First-principles data

compound & symmetry & theory & result \\
\hline
phosphorus(III) fluoride & I$\bar{4}$3d, #220 & HSE06+D3 & energy of formation -2.43 eV per atom \\
Pt$_3$Zn$_2$Ga (100) & Pmmm, #47 & r2SCAN+rVV10 & surface energy 1.92 J/m² \\
InBi$_2$ & P6/mmm, #191 & r2SCAN+rVV10 & net moment 0.00 μB per atom \\
Cd$_2$OS & I$\bar{4}$2d, #122 & DFT-r2SCAN & lattice thermal conductivity along a at 300 K by the Boltzmann equation in r2SCAN 5.40 W/(m K); lattice thermal conductivity along b at 300 K by the Boltzmann equation in r2SCAN 5.40 W/(m K); lattice thermal conductivity along c at 300 K by the Boltzmann equation in r2SCAN 4.96 W/(m K); free path beyond which half of the heat is carried at 300 K by the Boltzmann equation in r2SCAN 40.5 nm; mean lattice thermal conductivity with one isotope of each element at 300 K by the Boltzmann equation in r2SCAN 5.36 W/(m K); share of the heat-carrying phonons' scattering that is by four-phonon collisions at 300 K by the Boltzmann equation in r2SCAN 19.4 % \\